Calculated properties

crystal	case	functional	interatomic distance between bonded Ru and O atoms [Å]	min. Ru-Ru bond distance [Å]	longest Ru–Ru bond [Å]	Ru–N(ads) bond length [Å]
O-precovered Ru(0001) (0.25 ML, hcp sites, 2×2)	surface Ru atom (bonded to O and 9 Ru, and to N of the adsorbate; 1.1 Å below the adsorbate-free surface's top heavy atom; one of 2 alike) beside intact adsorbed NH, surface coverage 0.99 nm⁻²	r2SCAN+rVV10	2.04	2.61	2.84	2.00